DFT results

Q: What does rVV10 give for 2H-SnS2 (-1.6% biaxial strain in the (10-10) plane)?
A: The lowest zone-center optical phonon frequency (negative if imaginary) is 179.4 1/cm.

Task: estimate the r2SCAN meta-GGA result for Ti2Co2Cu (Immm).
Answer: lowest zone-center optical phonon frequency (negative if imaginary) 103.6 1/cm